Calculated properties

compound & space group & measured & functional & remark & speed of sound (longitudinal, polycrystalline) [km/s] & v_t (polycrystal) [km/s] & θ_D from the mean sound velocity [K] \\
\hline
Na2 S2 Sb1 Sc1 Se2 & P2/m, #10 & - & PBEsol & - & 4.589 & 2.678 & 313.1 \\
Co1 Ni4 Ru3 Si4 & Pm, #6 & - & PBEsol & - & 6.643 & 3.305 & 489.2 \\
In2GaPAs2 & Pm & - & PBEsol & - & 4.440 & 2.443 & 276.0 \\
Pb3 S1 Se1 Te2 Zn1 & Pm, #6 & - & PBEsol & - & 2.670 & 1.455 & 156.4 \\
cubic zinc dioxide & - & - & PBEsol & - & 6.686 & 3.487 & 545.4 \\
half-Heusler HfRhAs & F-43m & - & PET-MAD-S 1.6 (machine-learned potential) & - & 4.569 & 2.274 & 287.3 \\
PdAuIn2 & Fm-3m & - & MACE-MPA-0 (machine-learned potential) & - & 2.963 & 0.976 & 123.1 \\
Mn₃Si (trimanganese silicide) & Pmmn, #59 & - & PBEsol & doubtful & 6.023 & 2.993 & 451.1 \\
As3 Ga3 In3 P2 Sb1 & P1, #1 & - & MACE-MPA-0+D3(BJ) (machine-learned potential) & - & 4.375 & 2.269 & 256.2 \\
Ag5 Ni3 & Cmmm, #65 & - & r2SCAN & - & 4.171 & 1.876 & 257.1 \\
zinc-blende aluminium nitride & - & AlN (P63mc): transverse speed of sound = 6360 m/s, Debye temperature = 1150 K (298 K); AlN (wurtzite, P63mc): longitudinal speed of sound = 10127 m/s & HSE06 & - & 10.85 & 6.304 & 954.1 \\
Fe1 Pt2 Ta1 & I4/mmm, #139 & - & PBEsol & - & 4.945 & 2.701 & 368.1 \\